DFT results

Calculations on the (100) surface of D022 NbPd3 (I4/mmm) (5.8 Å film) with GGA-PBE yield a work function of 4.47 eV.